First-principles data

perovskite DyCrO3 / PBE / G: 94.1 GPa / E: 243 GPa
pyrite-type PdAs2 / r2SCAN / G: 65 GPa / E: 166 GPa
Hg2PdPtTe4 (space group #164) / r2SCAN / G: 10 GPa / E: 28 GPa
WNi4Be (space group #12) / r2SCAN / G: 79 GPa / E: 213 GPa
KBaBi (space group #194) / r2SCAN+rVV10 / G: 14 GPa / E: 35 GPa
LuAlO3 (space group #62) / r2SCAN / G: 128 GPa / E: 323 GPa
Li2CO3 (space group Cm) / r2SCAN+rVV10 / G: 31.5 GPa / E: 81.7 GPa
ScNi2Ge2 (space group #139) / r2SCAN / G: 45 GPa / E: 121 GPa
HfHg (space group #221) / r2SCAN / G: 42 GPa / E: 114 GPa
Al2Si2O7 (space group #12) / r2SCAN / G: 75.8 GPa / E: 201 GPa
Hf2MoGe2 (space group #127) / r2SCAN / G: 99 GPa / E: 250 GPa
Co2Se3S (space group #148) / r2SCAN / G: 58 GPa / E: 146 GPa
Li2W2P3Cl (space group R-3m) / r2SCAN / G: 54 GPa / E: 134 GPa
TaAl3B5 (space group P-3m1) / PBE / G: 55 GPa / E: 147 GPa
KCoO2 (space group Cmcm) / r2SCAN+rVV10 / G: 20.5 GPa / E: 53.2 GPa
BiCuPd2O6 (space group #65) / r2SCAN+rVV10 / G: 50 GPa / E: 139 GPa
Hf3Mo2N3 (space group #139), no spin / r2SCAN / G: 170 GPa / E: 423 GPa
V4GaC3 (space group #194) / r2SCAN / G: 174 GPa / E: 419 GPa
AgHgBr3 (space group #9) / r2SCAN+rVV10 / G: 5 GPa / E: 13 GPa
BaHg2Sb2 (space group #164) / r2SCAN / G: 13 GPa / E: 36 GPa
Ce2MnN3 (space group #71) / r2SCAN / G: 105 GPa / E: 258 GPa
LuZn3 (space group #62) / r2SCAN / G: 51.3 GPa / E: 129 GPa
CrOs2Be (space group Fm-3m) / r2SCAN / G: 131 GPa / E: 343 GPa
Cd2P3Cl (space group C2/c) / r2SCAN / G: 25 GPa / E: 65 GPa